DFT results

Within r2SCAN, perovskite CaH3Ni is found to have a 11 component of the elastic stiffness tensor in Voigt notation of 178 GPa, a 12 component of the elastic stiffness tensor in Voigt notation of 62.6 GPa and a 44 component of the elastic stiffness tensor in Voigt notation of 62.5 GPa.

PdPt5Sc4 (#12) was studied in r2SCAN, where its 11 component of the elastic stiffness tensor in Voigt notation equals 166 GPa, its 12 component of the elastic stiffness tensor in Voigt notation equals 123 GPa, its 13 component of the elastic stiffness tensor in Voigt notation equals 97.5 GPa, its 22 component of the elastic stiffness tensor in Voigt notation equals 233 GPa, its 23 component of the elastic stiffness tensor in Voigt notation equals 134 GPa and its 33 component of the elastic stiffness tensor in Voigt notation equals 250 GPa.

Within r2SCAN, Sn3Ti2 (#64) is found to have a 44 component of the elastic stiffness tensor in Voigt notation of 55.2 GPa, a 55 component of the elastic stiffness tensor in Voigt notation of 47.2 GPa and a 66 component of the elastic stiffness tensor in Voigt notation of 42.6 GPa.

Within r2SCAN, Ca2IrO6Sr (#14) is found to have a 46 component of the elastic stiffness tensor in Voigt notation of -1.2 GPa.

Within r2SCAN, Er2Fe12P7 (#6) is found to have a 44 component of the elastic stiffness tensor in Voigt notation of 94.7 GPa, a 55 component of the elastic stiffness tensor in Voigt notation of 83.4 GPa, a 66 component of the elastic stiffness tensor in Voigt notation of 89.3 GPa, a 15 component of the elastic stiffness tensor in Voigt notation of 4.8 GPa, a 25 component of the elastic stiffness tensor in Voigt notation of -17.4 GPa and a 35 component of the elastic stiffness tensor in Voigt notation of 2.7 GPa.

GeO8P2Sr (#12) was studied in r2SCAN, where its 46 component of the elastic stiffness tensor in Voigt notation equals -12.2 GPa.

Ca8Ni2Ag (P-1) was studied in r2SCAN, where its 11 component of the elastic stiffness tensor in Voigt notation equals 34.1 GPa, its 12 component of the elastic stiffness tensor in Voigt notation equals 16.5 GPa, its 13 component of the elastic stiffness tensor in Voigt notation equals 18.0 GPa, its 22 component of the elastic stiffness tensor in Voigt notation equals 44.6 GPa, its 23 component of the elastic stiffness tensor in Voigt notation equals 16.4 GPa and its 33 component of the elastic stiffness tensor in Voigt notation equals 46.8 GPa.

Within r²SCAN+U, HfMnO4 (#13) is found to have a 11 component of the elastic stiffness tensor in Voigt notation of 394 GPa, a 12 component of the elastic stiffness tensor in Voigt notation of 145 GPa, a 13 component of the elastic stiffness tensor in Voigt notation of 166 GPa, a 22 component of the elastic stiffness tensor in Voigt notation of 255 GPa, a 23 component of the elastic stiffness tensor in Voigt notation of 85.0 GPa and a 33 component of the elastic stiffness tensor in Voigt notation of 426 GPa.

CrB-type SiY was studied in r2SCAN, where its 11 component of the elastic stiffness tensor in Voigt notation equals 171 GPa, its 12 component of the elastic stiffness tensor in Voigt notation equals 43.6 GPa, its 13 component of the elastic stiffness tensor in Voigt notation equals 67.5 GPa, its 22 component of the elastic stiffness tensor in Voigt notation equals 206 GPa, its 23 component of the elastic stiffness tensor in Voigt notation equals 25.6 GPa and its 33 component of the elastic stiffness tensor in Voigt notation equals 189 GPa.

Within r2SCAN, Al2NiZr (#63) is found to have a 44 component of the elastic stiffness tensor in Voigt notation of 76.1 GPa, a 55 component of the elastic stiffness tensor in Voigt notation of 135 GPa and a 66 component of the elastic stiffness tensor in Voigt notation of 82.3 GPa.

Within r²SCAN+U, AlMoO3 (P21/m) is found to have a 46 component of the elastic stiffness tensor in Voigt notation of 13.1 GPa.

Mn4GaC2As (P-6m2) was studied in r2SCAN, where its 11 component of the elastic stiffness tensor in Voigt notation equals 276 GPa, its 12 component of the elastic stiffness tensor in Voigt notation equals 87.4 GPa, its 13 component of the elastic stiffness tensor in Voigt notation equals 97.6 GPa, its 33 component of the elastic stiffness tensor in Voigt notation equals 288 GPa and its 44 component of the elastic stiffness tensor in Voigt notation equals 93.7 GPa.

URuSn (P-62m) was studied in r2SCAN, where its 11 component of the elastic stiffness tensor in Voigt notation equals 184 GPa, its 12 component of the elastic stiffness tensor in Voigt notation equals 106 GPa, its 13 component of the elastic stiffness tensor in Voigt notation equals 107 GPa, its 33 component of the elastic stiffness tensor in Voigt notation equals 203 GPa and its 44 component of the elastic stiffness tensor in Voigt notation equals 59.6 GPa.

Ca2Ge3O8 (#12) was studied in r2SCAN, where its 46 component of the elastic stiffness tensor in Voigt notation equals -8.2 GPa.

Within r²SCAN+U, Sr2MnSn2O8 (C2/m) is found to have a 44 component of the elastic stiffness tensor in Voigt notation of 68.6 GPa, a 55 component of the elastic stiffness tensor in Voigt notation of 55.4 GPa, a 66 component of the elastic stiffness tensor in Voigt notation of 29.7 GPa, a 15 component of the elastic stiffness tensor in Voigt notation of 2.2 GPa, a 25 component of the elastic stiffness tensor in Voigt notation of -7.5 GPa and a 35 component of the elastic stiffness tensor in Voigt notation of -19.0 GPa.

Within r2SCAN, In2NiSc (#63) is found to have a 44 component of the elastic stiffness tensor in Voigt notation of 60.3 GPa, a 55 component of the elastic stiffness tensor in Voigt notation of 83.6 GPa and a 66 component of the elastic stiffness tensor in Voigt notation of 37.9 GPa.